First-principles data

Formula & Symmetry & Case & Theory & Remark & Result \\
\hline
ZnAl₂Se₄ (zinc aluminum selenide) & I-4 & (101) face & r2SCAN+rVV10 & may be polar & surface energy 0.7 J/m2 \\
PbZrO₄ & P2/c & - & r2SCAN+rVV10 & - & density 7.72 g/cm³; energy above competing phases 39 meV/atom; cohesive energy 5.79 eV/atom \\
Cd3SiO5 & P4/nmm & - & HSE06 & - & calculated band gap 2.5 eV \\
Mg₂TeSe & R3m & (11-20) face & r²SCAN & - & ionization energy 6.0 eV \\
Sr5Bi3O & I4/mcm & - & r2SCAN+rVV10 & - & elongation of the equilibrium shape 1.1; flatness of the equilibrium shape 1; mean surface energy of the equilibrium shape 0.664 J/m²; formation energy of a 5 nm particle -1.390 eV per atom; sphericity of the equilibrium shape 0.94 \\
Mn3FeAl4 & P4/mmm & - & r²SCAN & - & shear modulus 69 GPa; Young's modulus 170 GPa \\
BaInSb & Pnma & - & r2SCAN+rVV10 & - & volume 36 Å³/atom \\
Bi₄ZnO₉ & P2/c & - & HSE06 & - & net moment 0.0 μB/atom \\
Sb2Se2S & Pnma & - & r2SCAN+rVV10 & - & energy of formation -0.3 eV/atom \\
Zr₈C₄O₃ & R-3m & - & LDA & - & bulk modulus 214 GPa \\
KAg₃Ta₁₂O₃₂ & P222 & - & HSE06 & - & volume 11 Å³/atom \\
VSbO₄ (vanadium antimonate) & Pbcn & - & r2SCAN+rVV10 & - & energy of formation -2.1 eV/atom \\